Relaxed structures from a DFT study of an adlayer of MoCp on Si-terminated Mo5Si3(110)

They can include metastable forms and reference structures, such as a clean host or a free molecule. Learned potentials proposed many of the starting structures, and made any amorphous part.

A slab (C5H5Mo31Si24), relaxed in rev-vdW-DF2 with the first 21 atoms held:
65
Lattice="10.0396 0 0 -0.743 10.012 0 0 0 27.5" pbc="T T F"
Si 9.141 0.834 6
Si 7.344 2.503 6
Si 5.547 4.172 6
Si 3.75 5.84 6
Si 1.953 7.509 6
Si 0.156 9.178 6
Mo 6.842 0.161 7.01
Mo 1.4 1.508 7.01
Mo 3.248 3.498 7.01
Mo 7.846 4.845 7.01
Mo -0.346 6.835 7.01
Mo 4.251 8.183 7.01
Si 4.121 0.834 7.129
Si 0.527 4.172 7.129
Si 6.973 7.509 7.129
Mo 8.93 2.409 8.058
Mo 5.758 2.597 8.058
Mo 5.335 5.746 8.058
Mo 2.164 5.935 8.058
Mo 1.741 9.083 8.058
Mo 8.61 9.272 8.058
Mo 4.998 0.017 9.432
Si 0.762 0.821 9.382
Si 7.483 0.826 9.384
Mo 3.235 1.648 9.431
Mo 1.405 3.348 9.431
Si 3.862 4.159 9.371
Si 7.223 4.164 9.37
Mo -0.353 4.986 9.432
Mo 7.861 6.688 9.436
Si 0.269 7.524 9.383
Si 3.619 7.511 9.37
Mo 6.088 8.334 9.436
Mo 8.938 2.433 10.748
Mo 5.747 2.573 10.721
Mo 5.322 5.732 10.715
Mo 2.141 5.922 10.721
Mo 1.764 9.094 10.748
Mo 8.599 9.261 10.772
Mo 6.804 0.164 11.738
Mo 1.417 1.526 11.722
Mo 3.257 3.508 11.739
Mo 7.873 4.835 11.717
Mo -0.341 6.797 11.738
Mo 4.239 8.209 11.717
Si 6.914 7.446 11.788
Si 4.118 0.846 11.858
Si 0.539 4.169 11.857
Si 9.184 0.905 12.84
Si 7.321 2.503 12.782
Si 5.553 4.177 12.76
Si 3.755 5.846 12.76
Si 1.954 7.486 12.782
Si 0.223 9.226 12.84
Mo 8.005 8.622 13.588
H 6.142 6.624 14.889
C 6.859 7.391 15.178
H 8.791 6.251 15.31
H 5.59 9.241 15.315
C 8.256 7.192 15.404
C 6.566 8.772 15.407
C 8.825 8.448 15.769
C 7.781 9.424 15.771
H 8.632 0.463 16.025
H -0.172 8.627 16.021

A slab (C5H5Mo31Si24), relaxed in rev-vdW-DF2 with the first 21 atoms held:
65
Lattice="10.0396 0 0 -0.743 10.012 0 0 0 27.5" pbc="T T F"
Si 9.141 0.834 6
Si 7.344 2.503 6
Si 5.547 4.172 6
Si 3.75 5.84 6
Si 1.953 7.509 6
Si 0.156 9.178 6
Mo 6.842 0.161 7.01
Mo 1.4 1.508 7.01
Mo 3.248 3.498 7.01
Mo 7.846 4.845 7.01
Mo -0.346 6.835 7.01
Mo 4.251 8.183 7.01
Si 4.121 0.834 7.129
Si 0.527 4.172 7.129
Si 6.973 7.509 7.129
Mo 8.93 2.409 8.058
Mo 5.758 2.597 8.058
Mo 5.335 5.746 8.058
Mo 2.164 5.935 8.058
Mo 1.741 9.083 8.058
Mo 8.61 9.272 8.058
Mo 5.009 0.013 9.435
Si 0.767 0.837 9.37
Si 7.458 0.849 9.384
Mo 3.237 1.659 9.435
Mo 1.404 3.355 9.432
Si 3.889 4.163 9.383
Si 7.208 4.159 9.382
Mo -0.359 4.986 9.431
Mo 7.85 6.686 9.431
Si 0.267 7.496 9.371
Si 3.629 7.502 9.37
Mo 6.093 8.323 9.432
Mo 8.953 2.419 10.748
Mo 5.344 5.77 10.748
Mo 2.153 5.91 10.721
Mo 1.728 9.069 10.715
Mo 8.586 9.259 10.722
Mo 5.748 2.587 10.772
Mo 6.848 0.123 11.738
Mo 1.389 1.534 11.718
Mo 3.21 3.5 11.738
Mo 7.861 4.863 11.723
Mo -0.337 6.846 11.739
Mo 4.279 8.172 11.717
Si 4.062 0.77 11.786
Si 0.524 4.184 11.858
Si 6.985 7.507 11.858
Si 9.143 0.812 12.782
Si 7.411 2.551 12.841
Si 5.59 4.242 12.841
Si 3.727 5.84 12.781
Si 1.958 7.514 12.759
Si 0.161 9.184 12.76
Mo 5.153 1.945 13.586
H 2.615 9.889 14.874
C 4.04 0.674 15.168
H 2.694 2.47 15.286
H 5.273 9.626 15.322
C 5.442 0.533 15.408
C 3.688 2.041 15.39
C 5.955 1.813 15.776
C 4.871 2.745 15.763
H 6.985 2.035 16.039
H 4.933 3.8 16.013

A slab (C10H10Mo32Si24), relaxed in rev-vdW-DF2 with the first 21 atoms held:
76
Lattice="10.0396 0 0 -0.743 10.012 0 0 0 27.5" pbc="T T F"
Si 9.141 0.834 6
Si 7.344 2.503 6
Si 5.547 4.172 6
Si 3.75 5.84 6
Si 1.953 7.509 6
Si 0.156 9.178 6
Mo 6.842 0.161 7.01
Mo 1.4 1.508 7.01
Mo 3.248 3.498 7.01
Mo 7.846 4.845 7.01
Mo -0.346 6.835 7.01
Mo 4.251 8.183 7.01
Si 4.121 0.834 7.129
Si 0.527 4.172 7.129
Si 6.973 7.509 7.129
Mo 8.93 2.409 8.058
Mo 5.758 2.597 8.058
Mo 5.335 5.746 8.058
Mo 2.164 5.935 8.058
Mo 1.741 9.083 8.058
Mo 8.61 9.272 8.058
Mo 5.01 0.017 9.434
Si 0.758 0.827 9.373
Si 7.474 0.84 9.385
Mo 3.234 1.655 9.434
Mo 1.407 3.355 9.43
Si 3.881 4.151 9.375
Si 7.214 4.155 9.375
Mo -0.353 4.988 9.429
Mo 7.857 6.685 9.435
Si 0.258 7.515 9.374
Si 3.623 7.506 9.362
Mo 6.09 8.335 9.43
Mo 5.313 5.745 10.728
Mo 2.15 5.919 10.723
Mo 1.741 9.063 10.727
Mo 8.954 2.434 10.77
Mo 5.768 2.575 10.769
Mo 8.588 9.282 10.769
Mo 6.813 0.132 11.744
Mo 1.394 1.556 11.703
Mo 3.236 3.518 11.745
Mo 7.896 4.85 11.706
Mo -0.32 6.832 11.745
Mo 4.263 8.196 11.703
Si 4.065 0.775 11.793
Si 6.913 7.455 11.785
Si 0.542 4.189 11.864
Si 5.61 4.267 12.818
Si 3.742 5.854 12.79
Si 1.972 7.508 12.79
Si 0.246 9.252 12.825
Si 9.187 0.868 12.87
Si 7.385 2.558 12.868
Mo 5.075 2.015 13.604
Mo 8.081 8.526 13.606
H 2.954 0.265 14.856
H 7.356 5.828 14.851
H 2.583 2.942 15.08
C 3.701 0.993 15.168
C 7.608 6.835 15.176
H 5.608 7.824 15.243
C 3.506 2.405 15.28
H -0.196 6.76 15.347
C 8.921 7.328 15.429
C 6.684 7.898 15.386
C 5.052 0.702 15.529
H 4.757 9.728 15.538
C 4.74 2.983 15.707
C 8.807 8.698 15.819
C 7.424 9.054 15.776
C 5.694 1.932 15.859
H 4.912 4.038 15.905
H 7.759 0.018 16.015
H -0.414 9.353 16.104
H 6.724 2.059 16.183

A slab (C10H10Mo32Si24), relaxed in rev-vdW-DF2 with the first 21 atoms held:
76
Lattice="10.0396 0 0 -0.743 10.012 0 0 0 27.5" pbc="T T F"
Si 9.141 0.834 6
Si 7.344 2.503 6
Si 5.547 4.172 6
Si 3.75 5.84 6
Si 1.953 7.509 6
Si 0.156 9.178 6
Mo 6.842 0.161 7.01
Mo 1.4 1.508 7.01
Mo 3.248 3.498 7.01
Mo 7.846 4.845 7.01
Mo -0.346 6.835 7.01
Mo 4.251 8.183 7.01
Si 4.121 0.834 7.129
Si 0.527 4.172 7.129
Si 6.973 7.509 7.129
Mo 8.93 2.409 8.058
Mo 5.758 2.597 8.058
Mo 5.335 5.746 8.058
Mo 2.164 5.935 8.058
Mo 1.741 9.083 8.058
Mo 8.61 9.272 8.058
Mo 4.996 0.014 9.427
Si 0.787 0.838 9.364
Si 7.455 0.831 9.364
Mo 3.246 1.655 9.428
Mo 1.42 3.355 9.426
Si 3.874 4.196 9.386
Si 7.211 4.173 9.382
Mo -0.353 5.001 9.431
Mo 7.852 6.679 9.43
Si 0.288 7.507 9.381
Si 3.625 7.486 9.385
Mo 6.08 8.325 9.428
Mo 8.908 2.404 10.719
Mo 5.74 2.582 10.748
Mo 1.757 9.1 10.746
Mo 8.63 9.277 10.718
Mo 5.348 5.734 10.782
Mo 2.152 5.948 10.78
Mo 6.824 0.177 11.715
Mo 1.418 1.49 11.715
Mo 3.251 3.46 11.726
Mo 4.25 8.214 11.727
Si 0.47 4.093 11.762
Mo 7.848 4.872 11.751
Mo -0.344 6.81 11.752
Si 7.036 7.581 11.764
Si 4.122 0.832 11.864
Si 9.14 0.834 12.765
Si 7.357 2.496 12.791
Si 0.14 9.186 12.792
Si 5.533 4.122 12.893
Si 3.74 5.833 12.94
Si 1.968 7.568 12.889
Mo 1.491 5.225 13.613
Mo 5.977 6.476 13.614
H 6.121 9.287 14.842
H 1.284 2.434 14.869
H 9.107 3.955 14.914
H 8.356 7.798 14.943
C 1.237 3.477 15.172
C 0.063 4.284 15.205
C 7.36 7.457 15.22
C 6.176 8.248 15.156
H 3.369 3.943 15.647
C 2.338 4.28 15.584
C 5.078 7.435 15.555
H 4.042 7.758 15.593
C 0.438 5.59 15.651
C 6.994 6.152 15.677
H -0.222 6.436 15.807
H 7.664 5.318 15.858
C 1.842 5.58 15.904
C 5.585 6.146 15.901
H 5.008 5.308 16.278
H 2.423 6.414 16.284

A slab (C10H10Mo32Si24), relaxed in rev-vdW-DF2 with the first 21 atoms held:
76
Lattice="10.0396 0 0 -0.743 10.012 0 0 0 27.5" pbc="T T F"
Si 9.141 0.834 6
Si 7.344 2.503 6
Si 5.547 4.172 6
Si 3.75 5.84 6
Si 1.953 7.509 6
Si 0.156 9.178 6
Mo 6.842 0.161 7.01
Mo 1.4 1.508 7.01
Mo 3.248 3.498 7.01
Mo 7.846 4.845 7.01
Mo -0.346 6.835 7.01
Mo 4.251 8.183 7.01
Si 4.121 0.834 7.129
Si 0.527 4.172 7.129
Si 6.973 7.509 7.129
Mo 8.93 2.409 8.058
Mo 5.758 2.597 8.058
Mo 5.335 5.746 8.058
Mo 2.164 5.935 8.058
Mo 1.741 9.083 8.058
Mo 8.61 9.272 8.058
Mo 5.005 0.01 9.435
Si 0.772 0.831 9.362
Si 7.446 0.84 9.374
Mo 3.24 1.66 9.434
Mo 1.417 3.353 9.429
Si 3.879 4.179 9.385
Si 7.204 4.165 9.375
Mo -0.36 4.993 9.434
Mo 7.852 6.691 9.429
Si 0.286 7.488 9.374
Si 3.62 7.493 9.373
Mo 6.093 8.326 9.429
Mo 8.93 2.387 10.727
Mo 1.721 9.082 10.727
Mo 8.595 9.257 10.723
Mo 5.733 2.606 10.769
Mo 5.359 5.773 10.77
Mo 2.176 5.915 10.769
Mo 6.863 0.149 11.744
Mo 1.412 1.52 11.704
Mo 3.221 3.468 11.744
Mo 7.846 4.897 11.705
Mo -0.35 6.861 11.746
Mo 4.3 8.18 11.704
Si 4.067 0.774 11.796
Si 0.478 4.108 11.784
Si 6.989 7.525 11.864
Si 9.155 0.828 12.79
Si 7.434 2.573 12.815
Si 2.022 7.607 12.826
Si 0.154 9.197 12.79
Si 5.599 4.218 12.867
Si 3.779 5.888 12.871
Mo 5.23 1.876 13.606
Mo 1.455 5.357 13.605
H 8.885 4.348 14.837
H 2.863 9.683 14.877
H 5.557 9.448 15.072
C 4.299 0.455 15.181
C -0.186 4.718 15.167
C 5.72 0.331 15.277
H 1.019 2.844 15.276
H 9.523 6.932 15.304
C 0.973 3.923 15.401
C 0.152 6.081 15.404
C 3.945 1.789 15.545
H 2.939 2.189 15.569
C 6.24 1.592 15.697
C 2.034 4.795 15.791
C 1.522 6.129 15.807
H 7.288 1.817 15.882
C 5.144 2.493 15.862
H 3.048 4.503 16.046
H 2.077 7.021 16.087
H 5.221 3.528 16.184

A slab (C15H15Mo33Si24), relaxed in rev-vdW-DF2 with the first 21 atoms held:
87
Lattice="10.0396 0 0 -0.743 10.012 0 0 0 27.5" pbc="T T F"
Si 9.141 0.834 6
Si 7.344 2.503 6
Si 5.547 4.172 6
Si 3.75 5.84 6
Si 1.953 7.509 6
Si 0.156 9.178 6
Mo 6.842 0.161 7.01
Mo 1.4 1.508 7.01
Mo 3.248 3.498 7.01
Mo 7.846 4.845 7.01
Mo -0.346 6.835 7.01
Mo 4.251 8.183 7.01
Si 4.121 0.834 7.129
Si 0.527 4.172 7.129
Si 6.973 7.509 7.129
Mo 8.93 2.409 8.058
Mo 5.758 2.597 8.058
Mo 5.335 5.746 8.058
Mo 2.164 5.935 8.058
Mo 1.741 9.083 8.058
Mo 8.61 9.272 8.058
Mo 5.016 0.011 9.43
Si 0.776 0.843 9.357
Si 7.464 0.83 9.371
Mo 3.251 1.66 9.436
Mo 1.423 3.352 9.415
Si 3.884 4.18 9.389
Si 7.206 4.164 9.381
Mo -0.349 4.993 9.436
Mo 7.857 6.675 9.422
Si 0.276 7.495 9.37
Si 3.627 7.5 9.376
Mo 6.09 8.321 9.442
Mo 8.922 2.399 10.735
Mo 1.73 9.082 10.711
Mo 8.623 9.283 10.726
Mo 5.755 2.583 10.774
Mo 5.343 5.748 10.776
Mo 2.175 5.934 10.76
Mo 6.847 0.162 11.743
Mo 1.408 1.502 11.701
Mo 3.245 3.445 11.741
Mo 7.872 4.869 11.715
Mo 4.308 8.154 11.742
Si 4.086 0.74 11.796
Si 0.511 4.074 11.778
Mo -0.286 6.829 11.76
Si 7.094 7.548 11.786
Si 9.161 0.829 12.803
Si 2.024 7.629 12.834
Si 0.161 9.196 12.804
Si 7.403 2.526 12.869
Si 3.69 5.796 12.948
Si 5.624 4.23 12.956
Mo 5.114 1.957 13.63
Mo 1.368 5.388 13.622
Mo 5.884 6.569 13.647
H 8.978 6.6 14.721
H 5.607 9.287 14.734
H 9.046 3.901 14.751
H 2.424 1.482 14.921
C -0.209 4.567 15.107
C -0.255 5.997 15.103
C 3.449 1.652 15.243
H 7.98 8.184 15.154
C 5.759 8.304 15.158
H 3.608 3.877 15.32
C 7.029 7.688 15.339
H 3.497 9.589 15.328
C 4.423 0.638 15.446
C 4.075 2.911 15.464
C 4.752 7.362 15.514
H 3.677 7.517 15.477
C 1.052 4.174 15.633
C 0.97 6.482 15.645
C 5.654 1.268 15.808
C 5.433 2.673 15.832
H 1.384 3.152 15.777
C 6.805 6.359 15.814
H 1.22 7.527 15.808
C 5.404 6.167 15.934
C 1.781 5.354 15.963
H 6.59 0.78 16.062
H 6.18 3.423 16.076
H 7.563 5.627 16.073
H 4.922 5.271 16.307
H 2.753 5.397 16.441

A slab (C15H15Mo33Si24), relaxed in rev-vdW-DF2 with the first 21 atoms held:
87
Lattice="10.0396 0 0 -0.743 10.012 0 0 0 27.5" pbc="T T F"
Si 9.141 0.834 6
Si 7.344 2.503 6
Si 5.547 4.172 6
Si 3.75 5.84 6
Si 1.953 7.509 6
Si 0.156 9.178 6
Mo 6.842 0.161 7.01
Mo 1.4 1.508 7.01
Mo 3.248 3.498 7.01
Mo 7.846 4.845 7.01
Mo -0.346 6.835 7.01
Mo 4.251 8.183 7.01
Si 4.121 0.834 7.129
Si 0.527 4.172 7.129
Si 6.973 7.509 7.129
Mo 8.93 2.409 8.058
Mo 5.758 2.597 8.058
Mo 5.335 5.746 8.058
Mo 2.164 5.935 8.058
Mo 1.741 9.083 8.058
Mo 8.61 9.272 8.058
Mo 4.991 0.01 9.436
Si 0.778 0.84 9.371
Si 7.465 0.827 9.357
Mo 3.226 1.659 9.431
Mo 1.409 3.361 9.443
Si 3.872 4.181 9.376
Si 7.223 4.186 9.37
Mo -0.358 5.006 9.422
Mo 7.848 6.689 9.435
Si 0.293 7.518 9.381
Si 3.615 7.502 9.389
Mo 6.076 8.329 9.415
Mo 8.914 2.401 10.726
Mo 5.768 2.601 10.713
Mo 8.616 9.285 10.734
Mo 5.323 5.747 10.761
Mo 2.156 5.933 10.776
Mo 1.744 9.1 10.773
Mo 6.833 0.169 11.702
Mo 1.394 1.508 11.744
Mo 3.192 3.528 11.744
Mo -0.372 6.812 11.713
Mo 4.254 8.238 11.742
Si 4.157 0.929 11.798
Si 0.406 4.133 11.787
Mo 7.784 4.855 11.76
Si 6.989 7.608 11.774
Si 9.119 0.843 12.803
Si 7.338 2.489 12.806
Si 5.476 4.057 12.839
Si 3.804 5.886 12.95
Si 0.09 9.153 12.865
Si 1.875 7.455 12.954
Mo 1.609 5.118 13.649
Mo 6.123 6.306 13.62
Mo 2.372 9.729 13.629
H 8.597 5.188 14.7
H 8.433 7.879 14.745
H 1.83 2.405 14.757
H 5.783 0.22 14.946
C 7.77 5.756 15.094
C 7.673 7.183 15.1
C 1.701 3.394 15.175
H 9.523 3.563 15.179
C 4.758 0.038 15.259
H 3.945 2.104 15.335
H 3.878 7.823 15.338
C 0.446 4.038 15.356
C 3.771 1.042 15.452
H 3.802 4.142 15.48
C 2.73 4.317 15.519
C 3.4 8.784 15.475
C 6.566 5.226 15.638
C 6.401 7.529 15.633
C 2.543 0.399 15.801
H 6.352 4.171 15.794
C 0.699 5.366 15.819
H 6.036 8.539 15.784
C 2.035 9.009 15.827
C 2.104 5.529 15.932
H 1.599 0.877 16.044
C 5.716 6.323 15.961
H -0.043 6.115 16.075
H 1.295 8.251 16.063
H 2.606 6.418 16.296
H 4.745 6.245 16.44

A slab (C15H15Mo33Si24), relaxed in rev-vdW-DF2 with the first 21 atoms held:
87
Lattice="10.0396 0 0 -0.743 10.012 0 0 0 27.5" pbc="T T F"
Si 9.141 0.834 6
Si 7.344 2.503 6
Si 5.547 4.172 6
Si 3.75 5.84 6
Si 1.953 7.509 6
Si 0.156 9.178 6
Mo 6.842 0.161 7.01
Mo 1.4 1.508 7.01
Mo 3.248 3.498 7.01
Mo 7.846 4.845 7.01
Mo -0.346 6.835 7.01
Mo 4.251 8.183 7.01
Si 4.121 0.834 7.129
Si 0.527 4.172 7.129
Si 6.973 7.509 7.129
Mo 8.93 2.409 8.058
Mo 5.758 2.597 8.058
Mo 5.335 5.746 8.058
Mo 2.164 5.935 8.058
Mo 1.741 9.083 8.058
Mo 8.61 9.272 8.058
Mo 5.009 0.009 9.426
Si 0.764 0.827 9.364
Si 7.466 0.822 9.374
Mo 3.247 1.656 9.44
Mo 1.417 3.345 9.418
Si 3.872 4.162 9.375
Si 7.207 4.165 9.362
Mo -0.349 4.995 9.429
Mo 7.862 6.684 9.422
Si 0.282 7.5 9.374
Si 3.614 7.504 9.361
Mo 6.097 8.331 9.437
Mo 8.916 2.403 10.734
Mo 5.323 5.747 10.737
Mo 1.734 9.084 10.744
Mo 5.766 2.58 10.76
Mo 2.178 5.923 10.757
Mo 8.621 9.253 10.759
Mo 6.857 0.132 11.746
Mo 1.447 1.526 11.682
Mo 3.263 3.471 11.749
Mo 7.889 4.864 11.673
Mo -0.328 6.809 11.743
Mo 4.287 8.195 11.681
Si 4.117 0.758 11.818
Si 0.515 4.088 11.784
Si 6.959 7.431 11.806
Si 9.232 0.919 12.807
Si 5.645 4.271 12.812
Si 2.038 7.589 12.826
Si 7.396 2.566 12.865
Si 3.791 5.899 12.874
Si 0.21 9.24 12.876
Mo 5.093 2.038 13.648
Mo 1.466 5.328 13.627
Mo 7.94 8.69 13.638
H 8.673 5.69 14.527
H 5.182 9.228 14.627
H 2.28 2.09 14.652
H 9.669 3.227 14.911
C 9.632 5.465 14.975
H 6.053 6.721 15.043
C 6.142 8.96 15.049
C 3.275 2.05 15.082
C 0.121 4.163 15.177
H 2.893 9.859 15.25
H 3.857 4.213 15.261
C 6.605 7.635 15.266
C 3.996 0.866 15.39
H 7.868 0.935 15.429
C 4.112 3.168 15.397
C 0.56 6.412 15.445
H 0.455 7.492 15.422
C 7.175 9.863 15.464
C 1.384 4.305 15.81
C 5.253 1.256 15.931
C 5.333 2.671 15.926
C 7.896 7.722 15.853
C 1.667 5.687 15.964
C 8.259 9.089 15.961
H 1.989 3.497 16.188
H 8.47 6.89 16.229
H 6.171 3.27 16.275
H 5.987 0.59 16.353
H 2.558 6.117 16.416
H 9.188 9.48 16.371

A slab (C20H20Mo34Si24), relaxed in rev-vdW-DF2 with the first 21 atoms held:
98
Lattice="10.0396 0 0 -0.743 10.012 0 0 0 27.5" pbc="T T F"
Si 9.141 0.834 6
Si 7.344 2.503 6
Si 5.547 4.172 6
Si 3.75 5.84 6
Si 1.953 7.509 6
Si 0.156 9.178 6
Mo 6.842 0.161 7.01
Mo 1.4 1.508 7.01
Mo 3.248 3.498 7.01
Mo 7.846 4.845 7.01
Mo -0.346 6.835 7.01
Mo 4.251 8.183 7.01
Si 4.121 0.834 7.129
Si 0.527 4.172 7.129
Si 6.973 7.509 7.129
Mo 8.93 2.409 8.058
Mo 5.758 2.597 8.058
Mo 5.335 5.746 8.058
Mo 2.164 5.935 8.058
Mo 1.741 9.083 8.058
Mo 8.61 9.272 8.058
Mo 5.015 0.02 9.412
Si 0.776 0.847 9.36
Si 7.464 0.839 9.385
Mo 3.255 1.667 9.425
Mo 1.422 3.362 9.434
Si 3.887 4.181 9.375
Si 7.207 4.161 9.399
Mo 7.859 6.667 9.4
Si 0.278 7.504 9.369
Si 3.628 7.492 9.378
Mo 6.087 8.325 9.421
Mo -0.344 4.993 9.461
Mo 1.759 9.115 10.695
Mo 8.633 9.268 10.725
Mo 8.93 2.424 10.751
Mo 5.752 2.609 10.807
Mo 5.334 5.721 10.771
Mo 2.155 5.916 10.768
Mo 1.404 1.499 11.697
Mo 3.253 3.471 11.706
Si 7.089 7.533 11.719
Mo 4.331 8.152 11.715
Mo 6.834 0.182 11.754
Si 4.129 0.786 11.815
Mo 7.878 4.917 11.763
Mo -0.299 6.83 11.751
Si 0.525 4.092 11.868
Si 9.16 0.79 12.788
Si 7.437 2.587 12.836
Si 2.054 7.651 12.768
Si 0.202 9.208 12.764
Si 3.679 5.797 12.945
Si 5.581 4.188 13.032
Mo 5.897 6.586 13.595
Mo 1.374 5.525 13.721
Mo 5.121 1.848 13.827
H 5.798 9.265 13.865
H 2.063 2.039 14.22
H 8.226 8.172 14.416
Mo 7.548 0.83 14.643
H 2.473 9.671 14.714
C 2.972 1.876 14.794
C 6.08 8.594 14.783
H -0.178 2.662 14.935
C 7.296 7.835 14.866
C 3.581 0.621 15.073
H 9.445 7.296 15.161
H 3.596 3.954 15.286
H 9.079 4.614 15.284
C 3.759 2.893 15.395
C 0.145 6.553 15.39
C 5.05 7.808 15.409
H 3.997 8.063 15.447
C -0.043 5.144 15.504
H 0.355 0.105 15.585
C 9.25 2.038 15.578
C 7.038 6.659 15.634
C 1.498 6.845 15.696
H 1.924 7.842 15.759
C 9.541 0.682 15.936
C 4.716 0.86 15.913
C 1.204 4.566 15.874
C 2.156 5.621 15.976
H 7.762 5.924 15.958
C 5.654 6.643 15.958
C 4.81 2.274 16.109
H 1.395 3.519 16.079
H 7.578 3.4 16.219
C 8.049 2.422 16.257
H 3.189 5.528 16.288
H 5.297 0.093 16.41
H 5.16 5.869 16.54
H 5.545 2.807 16.701
C 8.516 0.236 16.802
C 7.604 1.303 17.016
H 7.682 9.247 17.218
H 6.736 1.264 17.666

A slab (C20H20Mo34Si24), relaxed in rev-vdW-DF2 with the first 21 atoms held:
98
Lattice="10.0396 0 0 -0.743 10.012 0 0 0 27.5" pbc="T T F"
Si 9.141 0.834 6
Si 7.344 2.503 6
Si 5.547 4.172 6
Si 3.75 5.84 6
Si 1.953 7.509 6
Si 0.156 9.178 6
Mo 6.842 0.161 7.01
Mo 1.4 1.508 7.01
Mo 3.248 3.498 7.01
Mo 7.846 4.845 7.01
Mo -0.346 6.835 7.01
Mo 4.251 8.183 7.01
Si 4.121 0.834 7.129
Si 0.527 4.172 7.129
Si 6.973 7.509 7.129
Mo 8.93 2.409 8.058
Mo 5.758 2.597 8.058
Mo 5.335 5.746 8.058
Mo 2.164 5.935 8.058
Mo 1.741 9.083 8.058
Mo 8.61 9.272 8.058
Mo 5.024 0.012 9.414
Si 7.477 0.831 9.372
Si 0.774 0.853 9.389
Mo 3.241 1.659 9.421
Mo 1.416 3.353 9.407
Si 3.885 4.178 9.39
Si 7.213 4.165 9.376
Mo -0.354 4.996 9.439
Mo 7.854 6.679 9.428
Si 0.265 7.512 9.365
Si 3.631 7.499 9.374
Mo 6.094 8.322 9.441
Mo 2.164 5.917 10.733
Mo 1.729 9.074 10.719
Mo 8.905 2.403 10.759
Mo 5.759 2.601 10.758
Mo 5.354 5.75 10.768
Mo 8.628 9.294 10.771
Mo 6.829 0.166 11.737
Si 4.088 0.733 11.742
Mo 3.222 3.407 11.72
Mo 7.853 4.863 11.723
Mo -0.286 6.824 11.747
Mo 4.322 8.162 11.726
Mo 1.37 1.449 11.793
Si 0.501 4.036 11.771
Si 7.089 7.55 11.804
Si 2.053 7.615 12.784
Si 9.138 0.862 12.882
Si 7.363 2.524 12.888
Si 3.649 5.75 12.898
Si 0.148 9.135 12.912
Si 5.569 4.168 12.954
Mo 5.07 1.879 13.623
Mo 1.321 5.417 13.587
Mo 5.824 6.492 13.61
H 2.499 1.524 13.853
Mo 0.818 0.877 14.688
H 8.937 4.084 14.719
H 9.007 6.774 14.704
H 5.416 9.162 14.723
C 3.123 1.488 14.861
H 3.172 9.409 14.902
H 7.811 8.106 15.003
H 3.326 3.711 15.115
C -0.285 4.707 15.081
C -0.249 6.135 15.079
C 5.61 8.181 15.14
C 4.067 0.443 15.153
C 3.734 2.723 15.29
C 6.9 7.599 15.281
C 4.647 7.2 15.497
H 3.57 7.325 15.477
C 0.965 4.252 15.575
C 1.013 6.55 15.6
H 8.09 0.097 15.713
H 1.269 3.217 15.664
C 6.74 6.258 15.746
H 1.332 7.579 15.738
C 5.187 1.018 15.825
C 4.978 2.423 15.911
C 1.769 5.382 15.897
C 5.346 6.018 15.882
H 7.527 5.548 15.972
C 9.089 0.283 16.087
H 4.895 5.095 16.229
H 9.302 8.264 16.153
H 6.026 0.485 16.26
H 2.754 5.36 16.35
C -0.662 9.332 16.291
H 5.666 3.131 16.364
C 9.59 1.555 16.485
H 9.033 2.487 16.473
C 0.479 9.997 16.807
C 0.896 1.368 16.942
H 1.423 9.535 17.085
H 1.551 2.129 17.358

A slab (C20H20Mo34Si24), relaxed in rev-vdW-DF2 with the first 21 atoms held:
98
Lattice="10.0396 0 0 -0.743 10.012 0 0 0 27.5" pbc="T T F"
Si 9.141 0.834 6
Si 7.344 2.503 6
Si 5.547 4.172 6
Si 3.75 5.84 6
Si 1.953 7.509 6
Si 0.156 9.178 6
Mo 6.842 0.161 7.01
Mo 1.4 1.508 7.01
Mo 3.248 3.498 7.01
Mo 7.846 4.845 7.01
Mo -0.346 6.835 7.01
Mo 4.251 8.183 7.01
Si 4.121 0.834 7.129
Si 0.527 4.172 7.129
Si 6.973 7.509 7.129
Mo 8.93 2.409 8.058
Mo 5.758 2.597 8.058
Mo 5.335 5.746 8.058
Mo 2.164 5.935 8.058
Mo 1.741 9.083 8.058
Mo 8.61 9.272 8.058
Si 0.799 0.843 9.351
Si 7.444 0.828 9.352
Mo 1.434 3.366 9.421
Si 3.882 4.178 9.399
Si 7.196 4.18 9.372
Mo -0.358 4.997 9.422
Mo 7.857 6.685 9.421
Si 0.303 7.501 9.373
Si 3.617 7.505 9.397
Mo 6.066 8.316 9.423
Mo 5.001 0.019 9.457
Mo 3.241 1.652 9.457
Mo 8.943 2.394 10.675
Mo 5.735 2.606 10.746
Mo 1.764 9.079 10.744
Mo 8.596 9.29 10.674
Mo 5.321 5.746 10.778
Mo 2.18 5.939 10.777
Mo 6.852 0.187 11.722
Mo 1.391 1.485 11.722
Si 0.479 4.103 11.749
Mo 7.823 4.873 11.732
Mo -0.319 6.812 11.736
Mo 3.181 3.476 11.764
Si 7.026 7.577 11.752
Mo 4.318 8.206 11.762
Si 4.124 0.837 11.922
Si 9.141 0.835 12.731
Si 7.398 2.541 12.688
Si 0.1 9.145 12.688
Si 5.502 4.068 12.946
Si 2 7.626 12.943
Si 3.743 5.84 12.997
Mo 1.439 5.296 13.611
Mo 6.039 6.404 13.613
Mo 5.442 1.727 13.979
Mo 2.059 9.972 13.973
H 0.32 2.648 14.351
H 7.122 9.07 14.364
C 0.657 3.541 14.873
C 6.787 8.174 14.882
H 7.715 3.504 15.033
H 8.853 4.814 14.955
H 8.644 6.927 14.992
H -0.242 8.23 15.037
H 2.865 3.198 15.091
H 4.576 8.499 15.077
C -0.145 4.669 15.211
C 7.597 7.056 15.231
H 0.183 0.867 15.347
H 8.084 0.863 15.335
C 1.997 3.823 15.281
C 5.446 7.877 15.272
C 6.972 2.804 15.381
C 0.516 8.918 15.378
C 1.083 0.305 15.565
C 7.175 1.407 15.564
C 5.656 3.125 15.831
H 5.199 4.106 15.842
C 0.678 5.631 15.849
H 2.268 7.583 15.825
C 1.829 8.572 15.819
C 2.002 5.108 15.896
C 6.777 6.084 15.859
C 5.447 6.592 15.888
C 2.264 0.808 16.152
C 6.007 0.881 16.157
C 5.077 1.94 16.338
H 7.117 5.159 16.306
H 4.595 6.106 16.347
H 0.344 6.561 16.292
C 2.435 9.745 16.323
H 2.852 5.584 16.369
H 2.379 1.835 16.469
H 5.166 9.863 16.47
H 3.377 9.765 16.846
H 4.144 1.901 16.876
